First-principles data

At the DFT (LDA) level, Sc2InAlO6 (space group R3) shows a volume of 10.7 Å³/atom.
At the DFT-PBE level, CsBaSb4 (space group No. 6) (biaxial ε∥ = +1%, (100) plane) shows a density of states within about 0.2 eV of the Fermi level of 0.313 states/eV per atom, an energy relative to the unstrained cell of 0.872 meV/atom and a mean in-plane stress, positive in tension of 0.324 GPa.